Simulation summary

According to PBEsol, the (1 0 0) face of Ge2Rh2U (P4/nmm, No. 129) (8.3 Å film) (remark: not the ground state) has a density of states within about 0.2 eV of the Fermi energy of 1.583 states/eV per atom, a spin polarisation near the Fermi level of 66.73 % and a largest local spin magnetic moment μ_spin of 1.742 Bohr magnetons.

At the r²SCAN level, neutral Va_V in O5TaV (P4/nmm, No. 129) (28-atom cell) shows a M_tot per cell of 5 Bohr magnetons and a largest local spin magnetic moment μ_spin of 0.964 Bohr magnetons.